DFT results

Task: estimate the HSE06 result for Hf$_{0.25}$Zr$_{0.75}$O$_2$ in the tetragonal P42/nmc structure with Sc replacing 12.5% of the cations, charge-balanced by vacancies on 3.12% of the O sites (unstressed, disorder represented by a single Zr$_{21}$Hf$_7$Sc$_4$O$_{62}$ quasirandom cell) (remark: not checked against measurements).
Answer: mean optical permittivity 4.59

Task: estimate the r2SCAN on HSE06 geometries result for Mg on Hf's site next to W on Hf's site in HfZrO4 (Pc) (polar orthorhombic phase, Hf and Zr in alternate (001) planes, charge +1, spin 1/2, about C1 symmetry, nucleus: O with 2 Zr at 2.06 to 2.18 Å, 1 Hf at 2.07 Å and 1 Mg at 2.38 Å, 2.81 Å from the atom with the most spin).
Answer: quadrupole coupling eQVzz/h of ¹⁷O -1.38 MHz and net spin on the atom (in its Voronoi cell) 0.027 electrons

Q: What does r2SCAN + one-dimensional multiphonon theory with HSE06 coupling give for P on Si's site next to interstitial H in alpha-quartz SiO2 (P3221) (net spin 1 μB at charge +1 and 0 μB at charge 0, in a metastable form at charge 0) (remark: it has rearranged away from the named sites; one charge is never the lowest (negative U); one vibration describes it poorly; other routes probably dominate; such values missed their lab check badly, and real capture can be far faster)?
A: The direct multiphonon capture cross-section at 300 K (electron capture at charge +1) is 1.1e-23 cm².

Task: estimate the LAK ΔSCF on r2SCAN geometries result for an O atom (bonded to 3 Zr at 2.00 to 2.25 Å; 1.9 Å from the defect's centre; 5.3 Å into the amorphous ZrO2 from the electrode's outer plane) at an O vacancy (4.1 Å into the amorphous ZrO2 from the electrode's outer plane) in a stack of amorphous ZrO2 between TiN(001) electrodes with 5.2 more O per nm² (remark: atoms' shifts narrowly missed their lab check; one small model of the interface; includes a wider rearrangement of the stack; atoms move off their sites; a lower structure may be missing; the oxide's binding energies are probably too high).
Answer: core-level O 1s binding energy (from the Fermi level, calibrated to one measured line) 529.87 eV

Task: estimate the HSE06 (partly with r2SCAN force constants) + T-matrix and Boltzmann transport result for zinc at an interstitial site in 4H-SiC (4H structure, charge-neutral defects, mean over crystallographic directions) (remark: the same calculation in r2SCAN missed its lab check; rough, as it's largely extrapolated to long waves; from a small supercell, whose images affect the defect strongly).
Answer: lattice thermal conductivity at 300 K (1e21 defects/cm³) 58.9 W/(m K)

Task: estimate the r2SCAN result for a gold atom occupying a gallium lattice site in zincblende GaP.
Answer: distance from the Au atom to its nearest neighbour, P (charge 0) 2.38 Å, displacement of the Au atom from the lattice site (charge 0) 0.14 Å, distance from the Au atom to its nearest neighbour, P (charge -1) 2.38 Å, displacement of the Au atom from the lattice site (charge -1) 0.06 Å, distance from the Au atom to its nearest neighbour, P (charge -2) 2.37 Å and displacement of the Au atom from the lattice site (charge -2) 0.05 Å

Task: estimate the DD-PBE0 on HSE06 geometries result for a lithium atom occupying a zinc lattice site neighboring a sulfur atom occupying an oxygen lattice site in wurtzite ZnO (P6$_3$mc) (charge 0, spin 1/2, about Cs symmetry, nucleus: Zn with 3 O at 1.94 to 1.95 Å and 1 S at 2.28 Å, 2.28 Å from the atom with the most spin, mean of 2 alike) (remark: this charge is never the stable one; the isotropic part lacks core polarization).
Answer: isotropic ⁶⁷Zn hyperfine coupling a -13.7 MHz and axial ⁶⁷Zn hyperfine coupling b (A∥ = a + 2b) -1.71 MHz

Q: What does LDA give for perovskite-type SrTiO$_3$ in which barium replaces 4 of the strontium atoms in 8 formula units (one quasi-random cell, (110) film at 0% biaxial strain, space group Cc, pseudocubic axes a ≤ b) (remark: not checked against measurements; for one orientation of the dopants)?
A: The lattice constant a is 3.901 Å, the lattice constant b is 3.901 Å, the lattice constant c is 3.901 Å, the volume per formula unit is 59.38 Å³ and the mean bond angle at the anions that join octahedra is 175.8 degrees.

Task: estimate the r2SCAN on HSE06 geometries result for a titanium atom occupying an indium lattice site neighboring an oxygen interstitial in bixbyite In$_2$O$_3$ (Ia$\bar{3}$) (charge +2, spin 1/2, on the In site with 6 O at a mean 2.19 Å, about C1 symmetry, nucleus: O with 1 O at 1.31 Å, 1 Ti at 2.09 Å and 1 In at 2.29 Å, 1.31 Å from the atom with the most spin) (remark: in a test radical the isotropic part was over 25% off the all-electron value).
Answer: isotropic ¹⁷O hyperfine coupling a -51.6 MHz and axial ¹⁷O hyperfine coupling b (A∥ = a + 2b) -68.9 MHz

Task: estimate the RPBE on r2SCAN geometries result for rhodium diffusion via vacancies in Ni$_2$Al$_3$ (P$\bar{3}$m1) (substitutional on the Al site, paired with V_Al) (remark: not checked against measurements; the host rearranges differently round the pair and the lone vacancy; in the lowest pair an atom of Ni has filled the Al vacancy and left its own site empty).
Answer: solute-vacancy binding energy (positive if they attract) 0.35 eV

Q: What does HSE06 on r2SCAN geometries give for an O atom (bonded to 4 Zn at 1.91 to 2.12 Å) in amorphous gallium zinc oxide with an atomic Ga:Zn ratio of 1:5 (pristine, quenched model 4) (remark: such values missed their lab check; a learned potential made the glass; the sign means little, as η is near 1)?
A: The quadrupole coupling C_Q of ¹⁷O is 1.59 MHz.

Q: What does PBEsol on r2SCAN geometries give for sodium at an interstitial site in TaN (P$\bar{6}$m2) (remark: not checked against measurements; a structure wasn't relaxed in its final electronic state)?
A: The solution energy (against bulk Na) is 11.04 eV.